Q: What does PET-MAD-S 1.6+D3(BJ) (machine-learned potential) give for orthorhombic Bi2S3 (space group Pnma, #62) (uniaxial [010] strain of -2%)?
A: The energy relative to the unstrained structure is 2.240 meV/atom and the tension-positive uniaxial stress is -1.454 GPa.

Q: What does PBE give for GaAlSbBi (space group P3m1) (+1.5% biaxial strain in the (0001) plane)?
A: The energy relative to the unstrained structure is 4.018 meV/atom and the avg. in-plane stress (+ = tension) is 1.353 GPa.

Task: estimate the SevenNet-0 (machine-learned potential) result for monoclinic LiNiO7P2 (space group C2, #5) (-0.8% isotropic strain within the (100) plane).
Answer: energy relative to the unstrained structure 0.549 meV/atom and avg. in-plane stress (+ = tension) -0.962 GPa

Task: estimate the PBEsol result for orthorhombic Ag3Sb (space group Pmm2, #25) (uniaxial [001] strain of +2%) (remark: doubtful).
Answer: energy relative to the unstrained structure 1.208 meV/atom

Q: What does PBEsol give for tetragonal Pb2SSe (space group P4/mmm, #123) (+2.4% biaxial (001) strain at constant perpendicular cell length)?
A: The energy relative to the unstrained structure is 13.28 meV/atom and the avg. in-plane stress (+ = tension) is 3.181 GPa.

Task: estimate the EAM (force field) result for orthorhombic TaW2 (space group Fmmm, #69) (uniaxial [100] strain of +1%).
Answer: energy relative to the unstrained structure 1.432 meV/atom and tension-positive uniaxial stress 2.780 GPa

Task: estimate the PET-MAD-S 1.6 (machine-learned potential) result for InGaZnO4 (space group R3m) (-2% uniaxial strain along [11-20]).
Answer: energy relative to the unstrained structure 2.489 meV/atom and tension-positive uniaxial stress -3.458 GPa

Task: estimate the MACE-MPA-0 (machine-learned potential) result for hexagonal Co6TaW (space group P-6m2, #187) (-2.4% isotropic strain within the (11-20) plane).
Answer: energy relative to the unstrained structure 19.30 meV/atom and avg. in-plane stress (+ = tension) -10.74 GPa